Simulation summary

Calculations on a dilute B solute in Ta$_{2}$GaN (P6$_{3}$/mmc, #194) with DFT (r2SCAN) yield a solution energy of B on the N site of -1.33 eV, an E$_{sol}$(B_N) at the solubility limit of 0.10 eV and a volume change per B atom substituting for N of 3.7 Å³.
With DFT (r2SCAN), we obtain for a dilute B solute in HfTi$_{4}$N$_{6}$ (Cmcm, #63) a solution energy of B on the N site of 3.08 eV, an E$_{sol}$(B_N) at the solubility limit of 5.84 eV and a volume change per B atom substituting for N of 3.4 Å³.